MgAs2 in #98 was studied in r2SCAN+rVV10, where its net magnetization equals 0.0 Bohr magnetons per atom. Y3As2S in #71 was studied in DFT (r2SCAN), where its volume per atom equals 24 Å3/atom. In the lab, InGaO3 (β-Ga2O3 type, C2/m) shows a band gap of 3.3 eV (approximate). hexagonal InGaO3 was studied in DFT (r2SCAN), where its computed band gap equals 2.2 eV. Rb2ZnGeTe4 in #121 was studied in DFT (r2SCAN), where its formation energy per atom equals -0.7 eV/atom. Sr3SbBO3 in P63/mmc was studied in r2SCANh, where its computed band gap equals 3.1 eV. the NiAs-type aluminum arsenide (10-10) surface in #194 was studied in DFT (r2SCAN), where its work function Φ equals 5.4 eV. CoV3O8 in #45 was studied in r2SCAN+U, where its computed band gap equals 1.7 eV. GeSb2Se4 in #160 was studied in hybrid DFT (HSE06), where its computed smallest valence-to-conduction band separation at the same k-point equals 0.31 eV and its computed fundamental gap including spin–orbit effects equals 0.00 eV. Within hybrid DFT (HSE06), Ga5As3Te3 in #25 is found to have a computed band gap of 0.3 eV. Within DFT (r2SCAN), Nb5AlC2 in #71 is found to have a minimum site-exchange energy of two unlike atoms of 1.89 eV. Within hybrid DFT (HSE06), Ca6SnO8 in #225 is found to have a formation energy per atom of -2.8 eV/atom. Within DFT (r2SCAN), Ag2GaTe3 in Cc is found to have a volume per atom of 31 Å3/atom. Within r2SCAN+U, In11TiW12O48 in #65 is found to have a volume per atom of 12 Å3/atom. Within DFT (r2SCAN), Sr24YIr7O48 in #2 (remark: the magnetic order is undecided) is found to have a maximum atomic magnetic moment μ_max of 1.20 μB, a volume magnetization μ0M of 0.04 T, an absolute value of the spin polarization at EF of 12 % and an energy advantage of parallel spin alignment over the best alternative arrangement of -14 meV per magnetic atom. Within the study of doping limits (r2SCAN+rVV10, against HSE06's band edges), As2Se3 in P21/c is found to have a CBM energy minus n-type Fermi-level pinning energy of 0.232 eV and a p-type pinning level E_pin − E_VBM of -0.08 eV. the SrLa2O4 (001) surface in #62 was studied in the study of adsorption in HSE06 (starting from r2SCAN's structures), where its fluorine adsorption energy calculated with the HSE06 hybrid functional equals 0.71 eV. An isolated Hf impurity in Ta4AlC3 MAX phase was studied in DFT (r2SCAN), where its E_sol(Hf) equals -2.08 eV, its Hf solution enthalpy at saturation equals -0.10 eV and its lattice volume change per dissolved hafnium atom equals 1.4 Å^3. Within r2SCAN+rVV10, wurtzite beryllium telluride in #186 is found to have a volume per atom of 22 Å3/atom. Within DFT (r2SCAN), the Ti2Be3Zn (11-21) surface in #194 is found to have a specific surface energy of 2.5 J m⁻². BaO3 in #41 was studied in the study of doping limits (r2SCAN, against HSE06's band edges), where its p-type pinning level E_pin − E_VBM equals -0.40 eV. As measured, Ag3PO4 (P-43n) has a density of 6.37 g/cm³ (cubic, 298 K). Within hybrid DFT (HSE06), Ag3PO4 in P-43n is found to have a computed smallest valence-to-conduction band separation at the same k-point of 1.91 eV, a computed fundamental gap including spin–orbit effects of 1.76 eV, a calculated density of 6.22 g cm⁻³ and a signed distance to the hull of all other phases (positive above) of 7 meV/atom. Within DFT (r2SCAN), Y6Pt2Al in #71 is found to have a computed band gap of 0.0 eV. hexagonal strontium nickelate in #194 was studied in r2SCAN+U+rVV10, where its net magnetization equals 0.0 Bohr magnetons per atom. Within r2SCAN+rVV10, the (01-12) surface of TlNbF6 in R-3 is found to have an electron affinity (semilocal DFT) of 4.14 eV and a semilocal ionization energy of 8.62 eV. Within DFT (r2SCAN), Au2CdSn in #6 is found to have a volume per atom of 21 Å3/atom. Within DFT (r2SCAN), Mo2N in I41/amd is found to have a net magnetization of 0.0 Bohr magnetons per atom. the BiGaTeO6 (0001) surface in #149 was studied in DFT (r2SCAN), where its electron affinity (semilocal DFT) equals 2.46 eV and its semilocal ionization energy equals 5.35 eV. Within HSE06+D3, Pb18ZrTiO22 in #79 is found to have a computed fundamental gap including spin–orbit effects of 2.27 eV, a calculated density of 9.40 g cm⁻³ and a signed distance to the hull of all other phases (positive above) of 21 meV/atom. Within DFT (r2SCAN), Ni3Sn2Sb in #63 is found to have a calculated density of 8.71 g cm⁻³, a signed distance to the hull of all other phases (positive above) of -3 meV/atom, an atomisation energy per atom of 4.05 eV/atom and a DOS at EF of 0.47 per eV per atom. Within r2SCAN, for its lowest face, DyHf4Ru5 in P4/mmm is found to have a γs of 1.98 J m⁻² and an electron work function of 2.42 eV. Within r2SCAN+rVV10, CsNi(SCN)3 in P21/c is found to have a formation energy per atom of -0.1 eV/atom. the WCr2 (100) surface in #139 (no spin) was studied in DFT (r2SCAN), where its work function Φ equals 4.4 eV.